When an O atom (bonded to 2 In and 2 Ga; 3.44 Å from the defect) at interstitial H (charge -1; as a hydroxyl; nearest metals In at 2.6 Å, Zn at 2.6 Å, Ga at 2.7 Å, Ga at 2.8 Å and In at 3.0 Å) in am-InGaZnO4 is calculated with r²SCAN (remark: such values missed their lab check; a learned potential made the glass; metals trap two of the electrons, and in HSE06 such forms are almost never as stable as charge +1; includes a lasting rearrangement of the glass), the quadrupole coupling C_Q of ¹⁷O is 2.27 MHz and the field-gradient asymmetry η is 0.33.
We ran rev-vdW-DF2//r2SCAN+rVV10 on the reaction ZrH* + F* + SiH4(g) → ZrH2* + SiH3F(g) at a top Zr atom (originally bonded to 6 F) on β-ZrF4(100) surface (1.54 nm² supercell) (remark: not checked against measurements) and found that its reaction energy of the ligand's uptake is 1.00 eV.
When the nickel acetylacetonate complex Ni(acac)2 adsorbed on Ni(111) (acac: acetylacetonate) is calculated with detailed balance with unit sticking on r2SCAN+rVV10//rev-vdW-DF2 (remark: the same calculation in rev-vdW-DF2 missed its lab check on binding energies; its magnetic state may differ from rev-vdW-DF2's), the log10 of the desorption rate constant in s⁻¹ (200 °C) is -10.7, the log10 of the desorption rate constant in s⁻¹ (300 °C) is -5.2 and the log10 of the desorption rate constant in s⁻¹ (400 °C) is -1.3.
When an inhibitor layer of trimethylamine (bound by NMe3 → C3H8N* + ½ H2) on bare Mo(110) (1.54 nm² cell, 0.7 molecules per nm²) is calculated with r2SCAN+rVV10 (remark: its electronic state is in doubt), the fraction of the surface covered by the molecules' van der Waals spheres is 0.18, the diameter of the widest opening is 9.2 Å and the mean height of the molecules' top atoms above the surface is 4.1 Å.
When the AbA-CaC-AbA polytype of 3-layer MoS2 (stacking sequence read from the bottom up, capital letters denote anions) is calculated with optB86b-vdW (remark: not checked against measurements), the mean electrostatic potential at layer 2's atoms minus layer 1's (from the bottom) is 65.0 mV and the mean electrostatic potential at layer 3's atoms minus layer 2's (from the bottom) is -65.0 mV.
We ran optB88-vdW//rev-vdW-DF2 on the reaction IrF2* + H* → IrF* + HF* on the Ir(211) surface (remark: the same calculation in rev-vdW-DF2 missed its lab check) and found that its activation barrier from the separately adsorbed reactants is 0.66 eV.
We ran LAK + Landauer transport on the hcp-Ru(0001)/fcc-Al(111) heterointerface (from bottom to top, strain no more than 2.2%, close-packed rows aligned) (remark: the same calculation in r2SCAN missed its lab check; an idealized interface) and found that its specific resistance is 1.19 fΩ m², its mean electron reflection probability (incident from the lower Ru) is 67.5 %, its mean electron reflection probability (incident from the upper Al) is 61.9 % and its Landauer conductance per area is 0.5440 ×10¹⁵ S/m².
When Al(CH3)2 adsorbed on Al-terminated θ-CuAl2(001) precovered with 21.9 Cu per nm² (1.46 nm² cell) is calculated with RPBE//rev-vdW-DF2 (remark: the same calculation in rev-vdW-DF2 missed its lab check on clean surfaces; the surface itself rearranges; the layer rearranges into a lower form than its reference; an adsorbed state may be short-lived; the layer has a lower arrangement that the search missed; the layer is metastable), the formation energy (against Al(s), CH4(g) and H2(g)) is 0.71 eV and the change in adsorption energy from the clean surface (positive if weaker) is -0.68 eV.
We ran GGA-PBEsol on antipolar orthorhombic (Pbca) ZrO2 with Ba on 3.12% of the cation sites and compensating vacancies on 1.56% of the O sites (clamped to the polar phase's (111) plane at -1% biaxial strain, in its own lowest orientation, one quasi-random Zr31BaO63 cell) (remark: not checked against measurements) and found that its energy relative to the polar Pca21 film is -16.8 meV per formula unit.
When a free pair of neutral arsenic and bromine atoms (spin-polarized (unrestricted), lowest state found) is calculated with scalar-relativistic r2SCAN, the expectation value of S² (1.2 Å apart) is 2.01, the expectation value of S² (1.3 Å apart) is 2.01, the expectation value of S² (1.4 Å apart) is 2.01, the expectation value of S² (1.5 Å apart) is 2.01, the expectation value of S² (1.6 Å apart) is 2.01 and the expectation value of S² (1.8 Å apart) is 2.01.
We ran CCSD(T)//PBE0-D3(BJ) on the gas-phase reaction Cu(nacnac)(N2) → Cu(nacnac) + N2 (nacnac: N,N'-dimethyl-2,4-pentanediiminato) and found that its bond dissociation enthalpy at 298 K is 47.2 kJ/mol.
When the reaction Ru(tmm)(CO)3 → Ru(tmm)(CO)2* + CO (Ru(tmm)(CO)3 = tricarbonyl(trimethylenemethane)ruthenium) at a full inhibitor layer of acetic acid (bound by AcOH + NH2* → C2H3O2* + NH3; 4.3 per nm²) on a-Si3N4 slab terminated by NH2 (4.3 nm⁻²) and NH (4.3 nm⁻²) (surface cell area 1.16 nm²) is calculated with HSE06-D3(BJ)//r2SCAN+rVV10 (remark: not checked against measurements; a spectator ligand has slipped on or left its metal; from a constrained structure, not a true saddle; its edge-sharing tetrahedra may be unusually reactive; one patch of a glass that a learned potential made; the constraint may raise the top; the slab has a lower form; the true top may be higher), the transition-state energy (relative to the separated reactants) is 1.81 eV, the activation barrier (from the adsorbed state) is 2.48 eV and the shift of the transition-state energy by the inhibitor (inhibited less uninhibited surface, each at its best site) is 0.97 eV.
We ran rev-vdW-DF2 on an ordered monolayer of the thiol C11H22S (R-SH → RS* + H*, R = undec-10-enyl, H* on a surface anion) on bare monoclinic WO3(001) (remark: this kind of calculation missed its lab check; at one density or more, protons moved, so the layer isn't quite the equation's product) and found that its packing density with the lowest energy per molecule (out of 1.84 and 3.69) is 3.69 molecules/nm².
We ran LC-ωPBE-D3(BJ)/SMD//B3LYP-D4 on the aqueous cleavage of the Si-N bond of SiH2(NH2)-NHSiH3 (a cluster model of hydrogen-rich nitride or polysilazane) by F⁻ (explicit solvation by 3 further H2O, 1 mol dm⁻³ etchant, associative mechanism as an alternative to the lowest route found) (remark: this method missed its lab check; rough, as a constrained structure stands in for a saddle; ωB97M-V's Si-N barriers are far below those from measured etch rates) and found that its Gibbs energy barrier at 25 °C (largest rise from the reactants or any minimum reached first) is 77.4 kJ/mol.
We ran vdW-DF2 on 4-methylamino-3-penten-2-one adsorbed on bare Cu(111) (molecularly adsorbed at 1.14 per nm²) and found that its shortest bond from adsorbate O to surface Cu is 2.29 Å.
We ran ωB97M-V//ωB97X-D3(BJ) on the gas-phase dissociation Ti(NH2)4⁺ → Ti(NH2)3 + NH2⁺ (remark: not checked against measurements) and found that its dissociation energy at 0 K is 6.51 eV.
We ran r2SCAN+rVV10 on ZB AlN containing 16.7% magnesium and 8.33% vanadium (cation basis) (fully relaxed Al36Mg8V4N48 supercell, one special quasi-random structure) (remark: not checked against measurements) and found that its lattice constant a is 4.427 Å.
When L12 YTl3 (geometry optimized at the r²SCAN level) is calculated with HSE, the mean Fermi velocity is 11.0 ×10⁵ m/s.
When N on O's site in amorphous Ga-Zn oxide (Ga:Zn = 1:2) (at an O site originally bonded to Ga at 1.83 Å, Ga at 1.85 Å, Zn at 1.99 Å, Fermi level at the conduction band minimum, against ½N2 and ½O2) is calculated with r²SCAN (remark: a learned potential made the glass; not checked against measurements, and a related check on crystals missed; a single hole may be bound too weakly; one site in one model), the formation energy (charge 0) is 4.62 eV.
When [Co(NH3)(OH)(H2O)4]+ in aqueous media (octahedrally coordinated, quartet spin state) is calculated with B3LYP-D4/C-PCM with no outer waters (remark: a structure keeps a stray imaginary mode), the highest harmonic wavenumber is 3834 cm-1.
We ran r²SCAN on WSi2 (tungsten silicide) (I4/mmm) (C11b, [100](013) shear, all other σij = 0) and found that its volume change (at 1.4% shear strain) is 0.0 %, its volume change (at 3.5% shear strain) is 0.1 %, its volume change (at 7% shear strain) is 0.4 %, its volume change (at 10.5% shear strain) is 1.0 %, its volume change (at 14% shear strain) is 1.7 % and its volume change (at 17.5% shear strain) is 2.7 %.
When the reaction AlH2(Me-amd)* → AlH2* + Me-amd* on Al/Co-terminated CoAl(110) (Me-amd: N,N'-dimethylacetamidinate) is calculated with RPBE//rev-vdW-DF2 (remark: the path may rise further; a much lower path may exist; only an estimate, as no saddle converged), the activation barrier from the adsorbed reactant is 2.21 eV and the energy of the transition state relative to the gas-phase reactant is -0.60 eV.
When the gas-phase reaction GaMe2Cl + H2O → GaMeCl(OH) + CH4 is calculated with transition-state theory on CCSD(T)//PBE0-D3(BJ) (remark: not checked against measurements; the barrier from the reactants' complex may be much higher), the log10 of the rate per molecule in s⁻¹ under 100 Pa of the co-reactant (200 °C) is -4.8, the log10 of the rate per molecule in s⁻¹ under 100 Pa of the co-reactant (300 °C) is -3.5 and the log10 of the rate per molecule in s⁻¹ under 100 Pa of the co-reactant (400 °C) is -2.5.
We ran RPBE on r2SCAN+rVV10 geometries on one Na atom on free-standing monolayer 1H-WSe2 with a vacancy of one W and all its six Se neighbours (remark: not checked against measurements; the empty opening is metastable; leaving the opening costs more) and found that its barrier to pass through the sheet from where it lands is 0.27 eV.
We ran PBE0-D3(BJ)//ωB97X-D3(BJ) on gaseous CuCp(C2H4) (name: (cyclopentadienyl)(ethylene)copper) (remark: not checked against measurements) and found that its vertical ionization energy is 7.43 eV and its adiabatic ionization energy is 7.30 eV.
We ran DLPNO-CCSD(T)/CBS//B3LYP-D4 plus ωB97M-V/SMD solvation on the aqueous cleavage of the Si-F bond of SiF3-F by HO2⁻ (keeping its O-O bond) (3 further explicit waters, etchant at 1 mol/L, associative path) (remark: this method missed its lab check; the change with temperature is unreliable) and found that its log10 of the Eyring rate per bond in s⁻¹ (80 °C, 1 mol/L of etchant) is 1.3.
We ran a collision-limit estimate on r2SCAN-D4//PBE0-D3(BJ) on the gas-phase reaction SnHEt3 → SnEt3 + H (remark: not checked against measurements) and found that its log10 of an upper bound on the high-pressure rate constant in s⁻¹ (200 °C) is -17.1, its log10 of an upper bound on the high-pressure rate constant in s⁻¹ (300 °C) is -11.2 and its log10 of an upper bound on the high-pressure rate constant in s⁻¹ (400 °C) is -7.1.
When the reaction O-H* + MoO2Cl2 → O-MoO2Cl* + HCl at a full inhibitor layer of butylamine (bound by BuNH2 + OH* → C4H10N* + H2O; 3.6 per nm²) on amorphous Al2O3 with 7.2 OH per nm² (1.11 nm² cell, gas at 10 Pa) is calculated with transition-state theory on ωB97M-V//r2SCAN+rVV10 (remark: not checked against measurements; an unconfirmed saddle; one patch of a glass that a learned potential made; the separated products may be too high; the slab has a lower form; with estimated vibrations), the log10 of the net rate per site in s⁻¹, ignoring competing reactions (250 °C) is 1.2, the log10 of the net rate per site in s⁻¹, ignoring competing reactions (400 °C) is 0.8 and the log10 of the net rate per site in s⁻¹, ignoring competing reactions (550 °C) is 0.6.
We ran r2SCAN + Boltzmann transport with a constant relaxation time on SrPd2Sb2 (P4/nmm) (r2SCAN structure) (remark: this method missed its lab check on Hall coefficients for a constant mean free path; so anisotropic that a polycrystal's value can lie far from the mean) and found that its ordinary weak-field Hall coefficient at 295 K (negative if electron-like) (field along a) is 4.03 ×10⁻¹⁰ m³/C, its ordinary weak-field Hall coefficient at 295 K (negative if electron-like) (field along c) is -1.93 ×10⁻¹⁰ m³/C and its ordinary weak-field Hall coefficient at 295 K (negative if electron-like) (averaged over directions) is 2.04 ×10⁻¹⁰ m³/C.
We ran LAK + Boltzmann transport with a constant relaxation time on Rh1 Zn13 (C2/m) (structure relaxed with r2SCAN, axes chosen so that a > b > c) (remark: the same calculation in r2SCAN missed its lab check on Hall coefficients for a constant mean free path; a component's sign depends on the scattering that is assumed) and found that its ordinary weak-field Hall coefficient at 295 K (negative if electron-like) (averaged over directions) is 1.93 ×10⁻¹⁰ m³/C.
When the reaction Hf-O + HF → Hf-F + H-O of one molecule with one Hf-O bond in HfAl2O5 in non-crystalline form (single 2.12 Å bond chosen for low ETS, 6 O around the attacked Hf, 2 Al and 1 Hf around the leaving O, whose other bonds make 100° and 106° with this one) is calculated with r2SCAN+rVV10 (remark: this method missed its lab check on reaction energies; a learned potential made the glass; the search is unsure in glasses with a metal; the molecule falls apart with no barrier; the attacked bond doesn't fully break), the free energy of reaction (each gas at 1 bar, 25 °C) is -0.16 eV, the free energy of reaction (each gas at 1 bar, 400 °C) is 0.42 eV and the free energy of reaction (each gas at 1 bar, 900 °C) is 1.17 eV.
We ran transition-state theory on rev-vdW-DF2//r2SCAN+rVV10 on the reaction Mo(NtBu)2(NMe2)2 → Mo(NtBu)2(NMe2)* + NMe2* (Mo(NtBu)2(NMe2)2 = bis(tert-butylimido)bis(dimethylamido)molybdenum) at a full inhibitor layer of butanethiol (bound by BuSH → C4H9S* + ½ H2; 5.6 per nm²), less one molecule per cell, on bare (100) face of TiN (surface cell area 1.78 nm², p = 10 Pa) (remark: not checked against measurements; a surface atom is drawn up, over an unknown barrier; from a constrained structure, not a true saddle; its electronic state is in doubt; the final products' energy is unknown; the reference layer relaxed to a lower form; with estimated vibrations) and found that its log10 of the net rate per site in s⁻¹, ignoring competing reactions (150 °C) is -71.0, its log10 of the net rate per site in s⁻¹, ignoring competing reactions (250 °C) is -58.8 and its log10 of the net rate per site in s⁻¹, ignoring competing reactions (350 °C) is -50.5.